Calculated properties

amorphous MgAl2O4, one H2O molecule, at one cell's lowest site, centred 2.03 Å from the nearest atom of the undisturbed glass, closest contact H to O 1.47 Å by rev-vdW-DF2 on r²SCAN+rVV10 geometries (remark: not checked against measurements; a learned potential made the glass; bonds of the glass change; for the intact gas, which may also react with the glass) -> gas insertion energy E$_{ins}$ (w.r.t. the free gas, negative for binding) -0.32 eV
H interstitial near the 4H-SiC(11-20)/nitrided SiO$_{2}$ interface, 3.7 Å into the 4H-SiC from interface 1, bonded to 1 C + 1 Si at charge +1, bonded to 3 Si at charge -1, Fermi level at the VBM of 4H-SiC, against H2 molecules by HISS (remark: one site in one model; not checked against measurements) -> defect formation energy in charge state +1 0.24 eV, defect formation energy in charge state 0 3.02 eV, defect formation energy in charge state -1 4.69 eV
monoclinic zirconia (P2$_{1}$/c, monoclinic), Ge substitutional on Zr adjacent to the O self-interstitial (Ge$_{Zr}$–O$_{i}$), charge +2, at a 3-fold site of O, C1 symmetry, local vibrational mode: the 2nd highest of 2, mainly a stretch of O-O by RPBE at r²SCAN's lattice (remark: its lab check passed, but had no case like this; may lie within the host's longitudinal optical band) -> ω$_{harm}$ 790 cm⁻¹
Si-doped 2H-WSe$_{2}$ (P63/mmc) with 2.08% of Se sites substituted (6.7×10²⁰ cm⁻³), neutral dopants periodically arranged in the layered bulk, cell fixed to the undoped r2SCAN+rVV10 one, spin-orbit interaction omitted by TASK on r²SCAN+rVV10 geometries (remark: not checked against measurements) -> ratio of doped to undoped valence-band velocity, folding-corrected, at the level for one hole per dopant 0.76, surviving spectral weight of the unfolded band (VB, at the energy for 1 hole/dopant) 72 %, silicon share of the valence band at the level one hole per dopant would reach 1.4 %, fraction of undoped valence-band states on the atom that the dopant replaces, at E$_{F}$ for one hole per dopant 0.5 %
Al(CH3CH(CH2)CH3)3 adsorbed on Al/Sc-terminated Al3Sc(111) precovered with 2.5 CH3CH(CH2)CH3 per nm², A = 2.03 nm² by rev-vdW-DF2 -> adsorbate net charge from Bader charge analysis -0.39 e, ΔΦ$_{ads}$ -0.14 eV, highest harmonic wavenumber of the adsorbate 3019 cm⁻¹
amorphous In-Zn oxide (In:Zn = 1:5), Zn atom (bonded to 4 O; 2.68 Å from the defect) at an O vacancy holding two H (charge 0; as two H on metals; the missing O was bonded to 4 Zn; nearest metals Zn at 1.9 Å, Zn at 1.9 Å, Zn at 2.3 Å, Zn at 2.4 Å and Zn at 3.1 Å) by LAK on r²SCAN geometries (remark: such values missed their lab check; a learned potential made the glass) -> nuclear quadrupole coupling constant C_Q of ⁶⁷Zn 27.2 MHz
amorphous SiO2 with 2.1 OSiMe3 and 2.1 OH per nm², O atom (in C4H13HfO4; bonded to C and Hf; one of 3 alike) of reacted Hf(OMe)4 (turned into C4H13HfO4 (with H from the slab, on O)), coverage 0.69 per nm² by PBEsol ΔSCF on r²SCAN+rVV10 geometries (remark: its lab check passed, but had no case like this; one small patch, and a learned potential made the glass; the surface is metastable, as it has a lower form; other products may be lower) -> O 1s core ionization energy (relative to the vacuum level of the surface with no adsorbate, calibrated using one experimental peak) 535.80 eV, ΔE$_{B}$(O 1s) relative to the substrate line -1.74 eV
one N2 molecule on free-standing graphene with a divacancy by HSE06-D3(BJ) on r²SCAN+rVV10 geometries (remark: r2SCAN+rVV10 missed its lab check on the few such cases measured; bonds of the sheet break open; the gas bonds to the opening on its way, and may stay there; the molecule splits and forms again on the way; the molecule can also react with the sheet; partly strain, at r2SCAN+rVV10's lattice constant) -> potential energy at the permeation saddle point relative to infinite gas–sheet separation 3.09 eV, activation barrier E$_{a}$ for the physisorbed species to penetrate the sheet 3.21 eV
CH$_{3}$NH$_{2}$* dissociation into CH$_{3}$* and NH$_{2}$* on the Si/Ti-terminated Ti$_{5}$Si$_{3}$(0001) surface by r²SCAN+rVV10//rev-vdW-DF2 (remark: the same calculation in rev-vdW-DF2 missed its lab check; run without spin, with rev-vdW-DF2's change with spin added; the program warned about an electronic state) -> activation barrier relative to the adsorbed reactant 1.33 eV, energy of the activated complex relative to the reactant in the gas phase -0.19 eV
gaseous Ga(OMe), name: methoxogallium by binary-encounter-Bethe (BEB) theory on Hartree-Fock orbitals with an ωB97M-V threshold (remark: this method missed its lab check) -> peak electron-impact total ionization cross section (TICS) 7.52 Å²
cubic nickel monoaluminide (Pm-3m, cubic), one He atom captured by the Al monovacancy, 7 Al and 7 Ni neighbouring He, after migration of one Ni from its own sublattice to that of Al by PBEsol on rescaled r²SCAN geometries (remark: not checked against measurements; the lone vacancy reconstructs, with one Ni atom moved from its own site to a site of Al) -> ZPE-uncorrected E$_{bind}$(He_i–vacancy) with attraction taken as positive 2.90 eV, He–vacancy binding energy (relative to interstitial He, positive for attraction, with r2SCAN ZPE correction) 2.89 eV
Al$_{3}$Sc(111) / TaN(0001) (WC type, N-terminated) coincidence interface containing interstitial B, A = 0.87 nm² per solute, coincidence lattice of 1:4 surface meshes, azimuthal rotation 0°, TaN strained by -1.6% and -1.6% by r2SCAN (remark: not checked against measurements; an idealized interface, with no sites tried inside the TaN) -> E$_{seg}$,min (bulk interstitial reference in Al$_{3}$Sc, negative = bound) -0.02 eV
the reaction CH3NH2* → CH3NH* + H* on Al/Ru-terminated RuAl(110) by harmonic transition-state theory on optB88-vdW//rev-vdW-DF2 (remark: the same calculation in rev-vdW-DF2 missed its lab check on barriers) -> log10(k$_{1}$/s⁻¹), forward step, T = 200 °C 2.6, log10(k$_{1}$/s⁻¹), forward step, T = 300 °C 4.4, log10(k$_{1}$/s⁻¹), forward step, T = 400 °C 5.6, log10 of the reverse rate coefficient in s⁻¹ per surface site at 300 °C, for unit coverages of the reacting species 2.4, log10 of the reactive sticking probability at 300 °C -2.0
one Cd atom on free-standing monolayer 1H-MoSe2 with O in place of one Se of the upper face by rev-vdW-DF2 on r²SCAN+rVV10 geometries (remark: not checked against measurements) -> penetration barrier from above, relative to the landing site 5.26 eV, energy barrier for penetration through the sheet from below, measured from the landing site 5.08 eV
amorphous In-Ga oxide (In:Ga = 1:5), O atom (bonded to 1 In and 3 Ga; to 1 In and 2 Ga without the defect; 3.06 Å from the defect) at an O vacancy (charge +2; the missing O was bonded to 3 Ga; nearest metals Ga at 1.9 Å, Ga at 2.2 Å, Ga at 2.8 Å, Ga at 3.0 Å and Ga at 3.3 Å) by HSE06 on r²SCAN geometries (remark: such values missed their lab check; a learned potential made the glass; includes a lasting rearrangement of the glass) -> ¹⁷O quadrupole coupling C_Q (eQV_zz/h) -2.22 MHz
gaseous CoMe(CO)4, name: tetracarbonyl(methyl)cobalt by binary-encounter-Bethe (BEB) theory on G0W0 levels//ωB97X-D3(BJ) (remark: not checked against measurements) -> peak electron-impact total ionization cross section (TICS) 18.8 Å², incident electron energy at maximum ionization cross section 96 eV
hexagonal lanthanum oxide, N substitutional on O adjacent to a Zr substitutional on La (N$_{O}$–Zr$_{La}$), charge +3, spin 1/2, on the O site with 4 La at a mean 2.39 Å, about C1 symmetry, nucleus: La with 7 O at 2.32 to 2.75 Å and 1 N at 3.26 Å, 3.26 Å from the atom with the most spin by HSE06 -> Voronoi spin population of the atom 0.005 electrons, net p-electron spin within the atom's projector augmented-wave sphere 0.002 electrons, d-orbital spin population in the atom's PAW sphere 0.001 electrons, atomic f spin population ρ$_{f}$ (PAW sphere) 0.001 electrons
cassiterite (tin dioxide), Ni substitutional on Sn (Ni$_{Sn}$), total magnetic moment 0 μB for q = 0 and 1 μB for q = -1, metastable configuration at q = -1 by r²SCAN + one-dimensional multiphonon theory with HSE06 coupling (remark: other routes probably dominate; depends on where the coupling is taken; such values missed their lab check badly, and real capture can be far faster) -> direct nonradiative multiphonon hole capture cross section at room temperature, initial charge state -1 1.4e-19 cm²
InP(110) surface carrying 16.3 adsorbed bromine atoms per nm², with no adsorbates beforehand, cell area 1.47 nm² by r²SCAN+rVV10 (remark: a lower structure may exist; a rebuilt layer, which a real surface needn't reach) -> mean net atomic charge (Bader) before modification, surface In that gains 1 added Br neighbors 0.94 e, mean QTAIM (Bader) atomic charge of surface In in the modified surface, 1 added Br attached 1.05 e, average backbond length to P before the modification for surface In bound to 1 of the added Br (intact backbonds only) 2.564 Å, mean d(In–P) of intact back bonds, post-modification, surface In with 1 added Br 2.609 Å
β-silicon nitride (P6$_{3}$/m, hexagonal), Hf substitutional on Si adjacent to a Mg substitutional on Si (Hf$_{Si}$–Mg$_{Si}$), q = 0 by r2SCAN (remark: such values missed their lab check) -> initial-state chemical shift of the nitrogen 1s binding energy for one atom 3.2 Å from the centre of the defect, referenced to the perfect lattice 0.83 eV, N 1s BE shift vs. the defect-free crystal in the initial-state approximation (single atom 3.3 Å from the defect centre, 3rd highest in value of 3 environments at this distance) -1.80 eV, initial-state N 1s core-level binding energy shift relative to the pristine crystal for an atom 3.3 Å from the defect center (2nd highest value among 3 inequivalent site types at that distance) -0.73 eV, initial-state N 1s ΔBE referenced to the defect-free host (1 atom, distance to defect center 3.3 Å, algebraic maximum over 3 nonequivalent sites at that distance) 0.35 eV, initial-state chemical shift of the silicon 2p binding energy for one atom 3.4 Å from the centre of the defect, referenced to the perfect lattice 0.72 eV, Si 2p ΔBE (initial state, defective minus perfect crystal, 2-atom average at 4.0 Å from the defect center) -0.68 eV
amorphous InGaO_x (In/Ga = 3/1), O atom (neighbours Ga at 1.86 Å (which has 4 O), Ga at 2.09 Å (6 O), In at 2.19 Å (6 O), In at 2.40 Å (6 O)), lower-energy rearrangement of defect-free quenched sample 6, with a broadening of 1 eV, photon energies calibrated to the peak measured for ZnO by r²SCAN with half a core hole (remark: such values missed their lab check; a learned potential made the glass) -> oxygen K-edge XAS onset (0.25 Mb cross-section threshold) 531.72 eV, intensity-weighted mean energy of the O K-edge absorption (528–548 eV) 538.89 eV, energy of the 1st of 5 peaks in the oxygen K-edge X-ray absorption spectrum 533.2 eV, O K-edge photoabsorption peak location (no. 2 of 5) 536.9 eV, O K-edge XANES peak position (peak 3 of 5) 539.3 eV, O K-edge XAS peak position (4th of 5 peaks) 541.7 eV
orthorhombic molybdenum mononitride (Pnma, orthorhombic), Cl hopping between interstitial positions, in its stable configuration Cl displaces N and occupies its site, along [010], where diffusion is fastest by r²SCAN + harmonic transition-state theory (remark: not checked against measurements; the small cell strains the interstitial, raising its energy; the small cell strains the saddle, raising its energy; an unconverged hop may be higher; a lower path may have been missed; most of the impurity would be trapped at vacancies, so a measured diffusivity would be lower) -> log₁₀[D(100 °C)/(m² s⁻¹)] -73.5, log₁₀[D(400 °C)/(m² s⁻¹)] -43.9, log₁₀[D(800 °C)/(m² s⁻¹)] -30.1, diffusion activation energy Q (from the slope of the Arrhenius plot at 400 °C) 4.93 eV, log₁₀[D₀/(m² s⁻¹)] at 400 °C -6.9
gaseous CoH(CO), name: carbonylhydridocobalt by binary-encounter-Bethe (BEB) theory on G0W0 levels//ωB97X-D3(BJ) (remark: not checked against measurements) -> k$_{ion}$ (Maxwellian electrons, k$_{BT}$ = 2 eV) 3.2e-16 m³/s, k$_{ion}$ (Maxwellian electrons, k$_{BT}$ = 3 eV) 2.2e-15 m³/s, k$_{ion}$ (Maxwellian electrons, k$_{BT}$ = 5 eV) 1.2e-14 m³/s, k$_{ion}$ (Maxwellian electrons, k$_{BT}$ = 10 eV) 5.4e-14 m³/s
hydroxylated monoclinic HfO2(-111), with 2.3 terminal OH and 2.3 bridging OH per nm², after adding 3.1 HF per nm², one impact of a neutral 25 eV Ar atom, perpendicular incidence, target point 0.1 Å from the highest Hf, line 0.69 Å from F lying 0.3 Å above the top and 0.10 Å from Hf lying 1.6 Å below the top, substrate at 0 K by r²SCAN molecular dynamics (remark: not checked against measurements; one trajectory, not a mean) -> number of bonds of the slab remaining broken among retained atoms, after relaxation 1, post-relaxation number of new bonds between the remaining slab atoms 1